Calculated properties

1. a-SiO2 (4.1 Si-CH3/nm²), etch step (*O)3Si(CH3) + HF(g) → (*O)2SiF(CH3) + *OH (HF breaking the Si-O back bond), scission of the 1.62 Å bond at the Si with starting bonds Si-O 1.62, 1.64, 1.67 Å and Si-C 1.85 Å, in-plane cell area 1.45 nm²: r2SCAN+rVV10 (remark: may include the release of crowding strain; one patch of a glass that a learned potential made; one site of one small amorphous model; charges from the smooth valence density) total Bader charge of the atoms that came from the gas (with the products adsorbed) -0.21 e